Calculated properties

monoclinic PdAu (#12) | MS-PBEl | density of states within about 0.2 eV of the Fermi energy: 0.854 states/eV per atom | ⟨v_F⟩: 3.660 10⁵ m/s